HSE predicts that a defect pair of a magnesium atom occupying a zinc lattice site and a tungsten atom occupying an indium lattice site (Mg_Zn–W_In) in InGaZnO₄ (P2/m, #10) (Ga and Zn ordered in rows, charge +2, spin 1/2, on the In site with 6 O at a mean 2.19 Å, about C1 symmetry, nucleus: In with 6 O at 2.13 to 2.31 Å, 3.33 Å from the atom with the most spin) (remark: sensitive to the k-mesh; the isotropic part lacks core polarization) has a principal ¹¹⁵In hyperfine coupling constant of smallest magnitude of 38.6 MHz, an intermediate-magnitude principal value of the ¹¹⁵In hyperfine tensor of 38.9 MHz and a largest-magnitude principal value of the ¹¹⁵In hyperfine tensor of 40.6 MHz.
HSE predicts that Bi on In's site in bixbyite In2O3 (Ia-3) (charge +1, spin 1/2, on the In site with 6 O at a mean 2.19 Å, about C2 symmetry, nucleus: In with 6 O at 2.13 to 2.22 Å, 3.89 Å from the atom with the most spin, mean of 2 alike) (remark: the isotropic part lacks core polarization) has a principal ¹¹⁵In hyperfine coupling constant of smallest magnitude of 14.2 MHz, an intermediate-magnitude principal value of the ¹¹⁵In hyperfine tensor of 14.4 MHz and a largest-magnitude principal value of the ¹¹⁵In hyperfine tensor of 18.0 MHz.
HSE predicts that a gold atom occupying an indium lattice site (Au_In) in InP (charge +1, spin 3/2, about Td symmetry, nucleus: In with 4 P at 2.56 Å, 7.22 Å from the atom with the most spin, mean of 12 alike) (remark: the ground state is unsure; the isotropic part lacks core polarization) has a principal ¹¹⁵In hyperfine coupling constant of smallest magnitude of -5.65 MHz, an intermediate-magnitude principal value of the ¹¹⁵In hyperfine tensor of -5.77 MHz and a largest-magnitude principal value of the ¹¹⁵In hyperfine tensor of -6.06 MHz.